* InB3N2P2 (Pmm2), +3% biaxial strain in the (010) plane, other dimensions held: DFT-HSE06 theoretical minimum vertical band gap 0.840 eV, median energy of optical transitions 2.783 eV
* Ti3TaCo4Si4 (Pmm2): MACE-MPA-0 (machine-learned potential) (remark: without LO-TO splitting) top zone-centre optical mode 439 cm-1
* Ni3Te4 (R-3m): DFT-PBEsol density 8.319 g/cm³, mean nearest-neighbour (NN) spacing 2.562 Å, a-axis lattice constant 3.711 Å, c-axis lattice parameter 34.47 Å, average distance from the Ni site to its 6 nearest neighbors 2.600 Å
* FeAl5 (P-62m), no spin: rMS-RPBEl electronic density of states near the Fermi level (within about 0.4 eV) 0.492 states/eV per atom, E − EFM (reference started ferromagnetic) 13.36 meV per Fe atom